## orthorhombic barium indium silicide (Ba5InSi2) (Fmmm), aluminum-on-indium substitution, substitution level 1/4
r2SCAN+SOC results
substitution energy: 0.99 eV

## tetragonal Mg-Y-Sc compound Mg3Y2Sc (P4/mmm)
GGA-PBEsol results
bulk modulus: 46 GPa

## monoclinic gallium aluminum arsenide (Ga2AlAs3) (C2), (1 0 0) face, slab thickness = 12.0 Å
GGA-PBEsol results
calculated band gap: 0.88 eV

## triclinic Fe-Co-Ni compound FeCo4Ni7 (P-1), (0 0 1) face, slab thickness = 6.0 Å
HSE results
work function: 4.41 eV

## rhombohedral Ag-Sn-Bi compound AgSnBi (R-3m), (11-20) face, slab thickness = 9.0 Å
HSE results
remark: doubtful: it includes the strain energy of another functional's geometry
surface energy: 0.53 J/m²

## anti-CdI2-type Ti2O
HSE03 results
density of states within about 0.4 eV of the Fermi level: 0.282 states/eV per atom

## IrPdGe2 (Pmn21), (010) surface, 11.1 Å film
HSE results
density of states within about 0.2 eV of the Fermi level: 0.327 states/eV per atom

## monoclinic Zr5SeS3 (Cm)
AM05 results
density of states within about 0.4 eV of the Fermi level: 0.646 states/eV per atom

## IrCo2Al, (110) film, about 7 Å thick, with Ag for the outermost Al
r²SCAN results
density of states within about 0.2 eV of the Fermi level: 0.659 states/eV per atom
spin polarisation near the Fermi level: -37.31 %
largest spin moment on one atom: 2.048 μB

## trigonal barium copper oxide (BaCuO2) (P3121), (10-10) face, slab thickness = 11.4 Å
GGA-PBEsol results
work function: 3.92 eV

## tetragonal beryllium cadmium mercury telluride (BeCd2HgTe4) (I-42m)
HSE results
calculated band gap: 1.50 eV

## orthorhombic Hf-Au compound HfAu5 (Cmmm), (0 1 0) face, slab thickness = 6.0 Å
MS-PBEl results
remark: doubtful: it includes the strain energy of another functional's geometry
surface energy: 0.99 J/m²

## Hf2Ti2VN5 (R-3m)
AM05 results
energy of formation: -1.65 eV per atom

## trigonal W-Al compound W2Al (P-3m1), (11-20) face, slab thickness = 6.6 Å
r²SCAN results
density of states within about 0.2 eV of the Fermi level: 0.548 states/eV per atom

## tetragonal cesium platinum hydride (Cs3PtH5) (P4/mbm), lithium-on-platinum substitution, substitution level 1/4
r²SCAN results
substitution energy: 3.46 eV

## orthorhombic indium gallium phosphide (InGa7P8) (Amm2), neutral vacancy on the gallium sublattice (site 3 of 4), 32-atom cell, μi = μi(pure element)
GGA-PBEsol results
defect formation energy: 4.23 eV

## monoclinic Cs2NbBr2I4 (C2/m), (1 1 0) face, slab thickness = 13.6 Å
r²SCAN results
density of states within about 0.2 eV of the Fermi level: 1.102 states/eV per atom

## SrBi2O6 (P-31m), Co substituting for Bi, 1 in 6
HSE results
calculated widest gap near the Fermi level: 2.211 eV
calculated gap between filled and empty levels: 2.211 eV
net spin moment of the cell: 2 μB
largest spin moment on one atom: 1.721 μB
expt.: undoped SrBi2O6 (P-31m): optical gap 1.93 eV (diffuse reflectance)

## cubic copper silicide (Cu3Si) (Pm-3m), (1 1 1) face, slab thickness = 6.2 Å
HSE03 results
remark: doubtful: it includes the strain energy of another functional's geometry
surface energy: 0.99 J/m²

## trigonal La-Pt-Cu-In compound La3Pt2CuIn3 (P31m), strontium-on-lanthanum substitution, substitution level 1/9
GGA-PBEsol results
density of states within about 0.4 eV of the Fermi level: 0.577 states/eV per atom

## FePd2Ni (P2/m), neutral Ni-on-Pd antisite (next to 2 Fe, 4 Ni and 6 Pd), 32-atom cell
r2SCAN+rVV10 results
density of states within about 0.4 eV of the Fermi level: 0.795 states/eV per atom
spin polarisation near the Fermi level: -61.95 %
net spin moment of the cell: 36.69 μB
largest spin moment on one atom: 3.285 μB

## cubic W (Pm-3n), substitutional chromium atom (12-fold site), substitution level 1/32
GGA-PBEsol results
density of states within about 0.4 eV of the Fermi level: 0.467 states/eV per atom

## trigonal indium gallium antimonide (InGa5Sb6) (P3m1), neutral vacancy on the antimony sublattice (site 1 of 6), 36-atom supercell
GGA-PBEsol results
calculated gap between filled and empty levels: 0.000 eV

## monoclinic cadmium tin oxide (CdSnO2) (Pm), neutral vacancy on the oxygen sublattice (site 2 of 6), 24-atom cell, μi = μi(pure element)
HSE results
remark: doubtful: it includes the strain energy of another functional's geometry
defect formation energy: 3.12 eV